PBEsol+D3(BJ) run on SnZnSe2, freestanding sheet, on the lattice of SnZnS2 (remark: doubtful) finished: VBM depth below vacuum = 4.58 eV
PBE0@PBE run on In5GaSe6, sheet, -0.75% biaxial strain in its plane (remark: doubtful) finished: VBM depth below vacuum = 6.72 eV
r²SCAN run on ordered In0.5Ga0.5S, freestanding sheet, +0.5% biaxial strain in its plane (remark: doubtful) finished: VBM depth below vacuum = 6.74 eV
PBE+SOC run on TiSTe, freestanding sheet, +3% biaxial strain in its plane (remark: doubtful) finished: VBM depth below vacuum = 4.97 eV
LDA run on ordered BiSbTe1.5Se1.5, freestanding sheet finished: VBM depth below vacuum = 5.38 eV
optB88-vdW run on ZrSSe, sheet (remark: doubtful) finished: VBM depth below vacuum = 6.15 eV
PBE run on FeCl3, sheet (remark: not the ground state) finished: VBM depth below vacuum = 7.22 eV
rSCAN run on ordered SnS1.5Se0.5, freestanding sheet (remark: doubtful: the cells may differ in a second way, such as a distortion that only some of them made, so their differences needn't come from the stated change) finished: VBM depth below vacuum = 6.86 eV
PBE run on mercurous tungstate (Hg2WO4), freestanding sheet finished: VBM depth below vacuum = 6.32 eV
AM05 run on molybdenum disulphide (MoS2), freestanding sheet finished: VBM depth below vacuum = 5.87 eV
PBEsol run on ordered ZrS1.5Se0.5, freestanding sheet finished: VBM depth below vacuum = 6.02 eV
PBEsol run on cadmium bromide (CdBr2), freestanding sheet finished: VBM depth below vacuum = 7.17 eV
PBE0@PBE run on HfZrS4, sheet, +1% uniaxial strain in its plane, at right angles to a shortest lattice vector finished: VBM depth below vacuum = 7.35 eV
PBE run on SnSb2Te4, freestanding sheet, +0.8% biaxial strain in its plane finished: VBM depth below vacuum = 5.01 eV
PBE run on BiSbSe3, freestanding sheet finished: VBM depth below vacuum = 5.69 eV
HSE06@PBE run on SnSSe, freestanding sheet (remark: doubtful) finished: VBM depth below vacuum = 6.88 eV